| compound | symmetry | case | functional | remark | result |
|---|---|---|---|---|---|
| Si(100)-(2×1), with one OH and one H on each dimer, and every OH on the same side of the row | - | C atom (in C6H19N3Sn; bonded to 3 H and N; one of 6 alike) of reacted Sn(NMe2)4 (split into C6H19N3Sn (with H from the slab, on Si) and C2H6N (on Si)), coverage 0.85 per nm² | r2SCAN+rVV10 | other products may be lower | distance from C to its nearest bonded H neighbour 1.09 Å; longest C–H bond 1.10 Å; d(C–N) 1.44 Å; z coordinate relative to the highest non-hydrogen atom of the slab without adsorbate 2.0 Å |
| amorphous ZrO2 | - | reaction Zr-O + NH3 → Zr-NH2 + H-O of one molecule with one Zr-O bond, at one 2.05 Å bond picked as typical, with the attacked Zr bonded to 7 O, and the leaving O to 3 Zr at angles of 98° and 140° to the bond | transition-state theory on r2SCAN+rVV10 | not checked against measurements; a learned potential made the glass; other bonds change too; may be several orders of magnitude too high; the search is unsure in glasses with a metal; the attacked bond doesn't fully break; includes a lasting rearrangement of the glass; no tunnelling or back reaction | log10 of the reaction rate per bond in s⁻¹ at 25 °C, in equilibrium with the gas at 1 bar -36.4 |
| reaction of [Ru(H2O)6]³⁺ with C2H3N3 in water to yield [Ru(C2H3N3)(H2O)5]³⁺ and H2O | - | ligand, in any protonation state: 1,2,4-triazole | PBE0-D3(BJ)/SMD//B3LYP-D4 with 12 explicit outer waters | the same calculation in ωB97M-V/SMD missed its lab check; the method's mean absolute error on like measurements is 2.2 log units | base-10 logarithm of the binding constant K at 25 °C 6.8 |
| HfSi | No. 62 | off-stoichiometric, +0.2 at.% Hf | r2SCAN + transition-state theory with r2SCAN vibrations | this method missed its lab check on diffusion in compounds; a lower path may exist | E_a(D_f.u., ∥ c, 300 °C) for net transport of whole formula units, non-tracer 3.78 eV; log10 D_c of whole formula units (D_c in cm²/s, net transport along c, not tracer) at 100 °C -53.8; log10 D_c of whole formula units (D_c in cm²/s, net transport along c, not tracer) at 300 °C -35.9; log10 D_c of whole formula units (D_c in cm²/s, net transport along c, not tracer) at 400 °C -31.0; pre-exponential term of the formula-unit diffusion coefficient for net transport in the c direction (not a tracer diffusivity) 0.002 cm²/s; activation volume of the effective mass-transport diffusion coefficient of complete formula units, non-tracer, ∥ c 0.98 atomic volumes |
| clean monoclinic HfO2(-111) surface | - | gain peak (mostly the rock of CH3 bonded to N; the 2nd highest in wavenumber of 3 such) in the infrared difference spectrum (after less before, reacting groups only, field normal to the surface, 20 cm-1 line width) of the step SiMe3(NMe2) → SiMe3* + NMe2*, lateral cell size 1.3 nm² | r2SCAN+rVV10 | such values missed their lab check in r2SCAN+rVV10; the product may have lower forms | harm. freq. 1120 1/cm |
| low-density amorphous structure of InGaZnO4 at 5.24 grams per cubic centimetre | - | O atom (bonded to 1 In and 2 Ga; 2.91 Å from the defect) at interstitial H (charge +1; as a hydroxyl; nearest metals Zn at 2.4 Å, In at 2.5 Å, In at 2.7 Å, In at 2.7 Å and Zn at 3.6 Å) | LAK on r2SCAN geometries | such values missed their lab check; a learned potential made the glass | NQCC C_Q for ¹⁷O 4.69 MHz |
| a-SiO2 with a surface OH coverage of 4.1 per nm² | - | reaction [C4H10O2Si]H* + Hf(NMe2)4 → [C4H10O2Si]Hf(NMe2)3* + HNMe2 (Hf(NMe2)4 = tetrakis(dimethylamido)hafnium) at a full inhibitor layer of butyltrihydroxysilane (bound by Si(nBu)(OH)3 + H* → SiC4H11O2* + H2O; 2.8 per nm²), less one molecule per cell,, lateral cell area: 1.45 nm² | HSE06-D3(BJ)//r2SCAN+rVV10 | not checked against measurements; one patch of a glass that a learned potential made; the slab has a lower form | ΔE_r for forming the adsorbed products from the non-interacting reactants -2.46 eV; reaction energy from the separated reactants to the separated products -1.48 eV |
| perovskite-phase SrTiO3 with 1 aluminum and 1 niobium co-substituted for titanium in every 8 formula units | - | lowest-energy configuration found, zero stress, space group Pm, pseudocubic axes with a ≤ b ≤ c | DFT (LDA) | not checked against measurements | cell parameter a 3.843 Å; lattice constant b 3.843 Å; c-axis lattice constant 3.874 Å; volume per formula unit 57.22 Å³; mean interoctahedral B–X–B bond angle 171.6 ° |
| beta-SiC | - | Fe_i center, neutral charge state, spin magnetic moment 2 μ_B | DFT (PBEsol) | from a small supercell, whose images affect the defect strongly | d_NN(Fe–C) 1.84 Å; 2nd to 4th shortest Fe–C interatomic distance 2.03 Å; shortest Fe–Si distance around Fe (×3) 2.23 Å; Fe–Si distance (4th to 6th nearest Si atoms) 2.33 Å |
| gaseous Y(MeCp) | - | name: (methylcyclopentadienyl)yttrium | PBE0-D3(BJ)//ωB97X-D3(BJ) | not checked against measurements; a ground state's spin is unsure | first vertical ionization energy 5.29 eV; adiabatic ionization potential 5.22 eV; E(neutral) − E(anion) with both at the neutral equilibrium geometry 0.52 eV; adiabatic electron affinity 0.59 eV |
| amorphous In2O3 | - | O atom (neighbours In at 2.08 Å (which has 5 O), In at 2.09 Å (6 O), In at 2.21 Å (5 O); 3.61 Å from the defect) at an O vacancy (charge 0; the missing O was bonded to 3 In; nearest metals In at 1.9 Å, In at 2.4 Å, In at 3.1 Å, In at 3.7 Å and In at 3.8 Å) | LAK with a full core hole on r2SCAN geometries | such values missed their lab check; a learned potential made the glass; the structure isn't a minimum in HSE06; it may ionize in a larger cell; includes a lasting rearrangement of the glass | change in oxygen K-edge X-ray absorption onset energy from that of the same atom without the defect 0.11 eV; shift in the center of gravity of the O K-edge absorption relative to the same atom without the defect 0.18 eV |
| Mo thermal ALD on Mo(321) with Mo(CO)6 as the precursor and O3 as the co-reactant | - | doses: 10 Pa for 2 s then 100 Pa for 10 s, with 5 s purges | a mean-field microkinetic model on rev-vdW-DF2 (worse than guessing on published processes) | this model missed its lab check; every site acts as a step edge in the model; the model has no sink for the precursor's carbon, so any that stays limits growth; saturation is unsure, as dense layers rebuild the surface; by-products leave only because the model's crowding weakens their binding; self-limited growth, with solid MoO2 favoured | net Mo deposition per ALD cycle at 100 °C 2.7 atoms/nm² |
| elementary step P2_ads → 2 P_ads at the Al-terminated Al3Ta(110) surface | - | - | RPBE//rev-vdW-DF2 | the barrier may be too low, as DFT didn't follow the whole path | forward barrier E_a,fwd, referenced to the adsorbed reactant 1.23 eV |
| gas-phase reaction Al(iBu)3 + HF → Al(iBu)2F + isobutane | - | - | transition-state theory on ωB97M-V//PBE0-D3(BJ) | not checked against measurements; the reactants first form a complex; the barrier from the reactants' complex may be much higher | log10 of the reaction frequency per molecule (s⁻¹) in 100 Pa of co-reactant at 200 °C 5.6; log10 of the reaction frequency per molecule (s⁻¹) in 100 Pa of co-reactant at 300 °C 5.1; log10 of the reaction frequency per molecule (s⁻¹) in 100 Pa of co-reactant at 400 °C 4.8 |
| saturated AlN(10-10) with one Al–NH2 bond per topmost Al and one N–H bond per topmost N | - | band of the N-H stretch of weakly hydrogen-bonded NH bonded to three Al (one mode per cell) at the reacting site after the step N-H* + SiMe3(NMe2) → N-SiMe3* + HNMe2, lateral cell size 0.9 nm² | rev-vdW-DF2 | the product may have lower forms | average bond length for the stretching mode 1.034 Å |
| β-Si3N4(0001) surface terminated with 6.0 OH nm⁻² and 6.0 NH nm⁻² | - | reaction O-H* + Hf(NMe2)4 → O-Hf(NMe2)3* + HNMe2 (Hf(NMe2)4 = tetrakis(dimethylamido)hafnium) at a full inhibitor layer of (dimethylamino)trimethylsilane (bound by SiMe3(NMe2) + H* → SiC3H9* + C2H7N; 2.0 per nm²), less one molecule per cell,, cell footprint 1.50 nm², gas pressure set to 10 Pa | transition-state theory on HSE06-D3(BJ)//r2SCAN+rVV10 | not checked against measurements; from a constrained structure, not a true saddle; the slab has a lower form; with estimated vibrations | Arrhenius E_a of the reaction from the adsorbed state at 250 °C 0.15 eV; log10 of the rate constant from the adsorbed state in s⁻¹ at 250 °C 11.7; base-10 logarithm of the reverse rate coefficient in s⁻¹ at 250 °C 4.7; base-10 logarithm of the reactive sticking coefficient, 250 °C 0.0 |
| polar orthorhombic ZrO2 doped with 3.12% Ca (cation-site basis) with both compensating (1.56%) and uncompensated (1.56%) vacancies on the O sites | - | σ = 0, single SQS configuration, Zr31CaO62 | DFT (LDA) | not checked against measurements | average clamped static dielectric constant 25.4; mean electronic dielectric constant 5.66; static dielectric tensor component ε_11 at fixed strain, with 1 along the long axis a 21.4; low-frequency dielectric constant along [010], clamped cell 26.5; clamped static relative permittivity along the polar axis c 28.5 |
| gaseous FeCpCl(CO)⁻ | - | quartet, anion of: carbonylchloro(cyclopentadienyl)iron | ωB97X-D3(BJ) | a ground state's spin is unsure | min. Fe-C distance (centre to ligand) 1.814 Å; longest Fe–C distance from the central atom to a ligand 2.568 Å; distance between the iron and chlorine atoms 2.376 Å; θ_C-Fe-Cl 105 °; C–Fe–Cp(centroid) angle 129 °; Cl–Fe–Cp(centroid) angle 125 ° |
| the reaction SiCl2I* → SiClI* + Cl* on Si-terminated NbSi2(10-12) | - | - | harmonic transition-state theory on rev-vdW-DF2 | this method missed its lab check on barriers | log10(k_1/s⁻¹), forward step, T = 200 °C 9.4; log10(k_1/s⁻¹), forward step, T = 300 °C 10.0; log10(k_1/s⁻¹), forward step, T = 400 °C 10.4; log10 of the reverse rate coefficient in s⁻¹ per surface site at 300 °C, for unit coverages of the reacting species 7.4 |
| the gas-phase reaction Zr(tBu)(NMe2)3 → ZrH(NMe2)3 + Me2C=CH2 | - | - | r2SCAN-D4//PBE0-D3(BJ) | not checked against measurements | enthalpy of reaction at 298 K 89.6 kJ mol⁻¹ |
| protonolysis reaction TaF5 + (CH3)2NNH2 → Ta(CH3N(CH3)NH)F4 + HF in the gas phase | - | - | ωB97X-D3(BJ) | - | activation entropy at 298 K and 1 bar relative to the separated reactants on the singlet surface -184.8 J/(mol K); ZPE correction to the singlet barrier height measured from the isolated reactants -4.5 kJ mol⁻¹ |
| gas-phase ion-pair formation e⁻ + AlMe(vinyl) → AlMe⁺ + C2H3⁻ + e⁻ | - | - | B2GP-PLYP-D3(BJ)//ωB97X-D3(BJ) | not checked against measurements | E_th (thermochemical, 0 K) 9.35 eV |
| YF3(010) | - | reaction YH2* + F* + H2(g) → YH3* + HF(g) at a top Y atom (originally bonded to 8 F), 1.66 nm² cell | RPBE//r2SCAN+rVV10 | not checked against measurements | ΔE of ligand uptake 2.16 eV |
| RhSi | Pnma | (201) surface, outer planes as cut: RhSi/Rh/Si/Si at depths of 0.0/0.3/0.6/1.0 Å, axes: 5.6 × 3.1 × 6.4 Å | optB88-vdW//rev-vdW-DF2 | not checked against measurements | work function φ 4.80 eV |